First-principles data

We ran r2SCAN0 on ZnN$_6$ (space group C2, No. 5) (under biaxial strain of +2.4% in the (010) plane) and found that its theoretical smallest direct gap is 6.043 eV.